Simulation summary

formula & space group & case & theory & remark & result \\
\hline
ordered Hf0.5Zr0.5O2 & Cmmm & Pt_Zr center & HSE06 & spin-orbit coupling matters here, and is left out; less sure for a partly filled d or f shell; a charge may not be stable; the host's gap may be too narrow & (+2/+1) defect level above the top of the valence band 0.28 eV; (+2/+1) defect level below the bottom of the conduction band 5.08 eV; (0/-1) defect level above the top of the valence band 3.34 eV; (0/-1) defect level below the bottom of the conduction band 2.02 eV; (-1/-2) defect level above the top of the valence band 3.49 eV; (-1/-2) defect level below the bottom of the conduction band 1.87 eV \\
Aurivillius-phase SrBi2Ta2O9 & Cmc2_1, orthorhombic & Ir at the Bi position & r²SCAN with HSE06 band edges & spin-orbit coupling matters here, and is left out; less sure for a partly filled d or f shell; a charge may not be stable; the host's gap is unsure & (-1/-2) defect level above the top of the valence band 3.30 eV; (-1/-2) defect level below the bottom of the conduction band 0.47 eV \\